Simulation summary

According to r2SCAN+U+rVV10, CuMn2O5 in C2/c has a bulk modulus B_0 of 200 GPa.
At the DFT-r2SCAN level, ZnSnBi2 in I-42d shows a bulk modulus B_0 of 40 GPa.
According to DFT-r2SCAN, InZn3AgS5 in No. 20 has a bulk modulus B_0 of 71 GPa.
According to DFT-r2SCAN, WBa2O3F4 in No. 9 has a bulk modulus B_0 of 65 GPa.
At the DFT-r2SCAN level, TcHf7Mg16O32 in No. 12 shows a bulk modulus B_0 of 144 GPa.
At the r2SCAN+U level, MnCa2F6 in No. 164 shows a bulk modulus B_0 of 97 GPa.
At the DFT-r2SCAN level, dihafnium silicide in No. 194 shows a bulk modulus B_0 of 139 GPa.
According to DFT-r2SCAN, ZnRh2Ge in No. 225 has a bulk modulus B_0 of 208 GPa.